Calculated properties

Compound; Case; Method; Remark; Isotropic ⁷³Ge hyperfine constant [MHz]; ⁷³Ge anisotropic hf coupling A_aniso (A∥ = A_iso + 2A_aniso) [MHz]
quartz-type germanium oxide; Al at the Ge position neighboring a H interstitial defect, charge +1, spin 1/2, about C1 symmetry, nucleus: Ge with 4 O at 1.72 to 1.83 Å, 1.83 Å from the atom with the most spin; HSE06 hybrid DFT; "HSE06, which gave the structure, may spread the hole too far; the isotropic part lacks core polarization"; 12.1; 0.35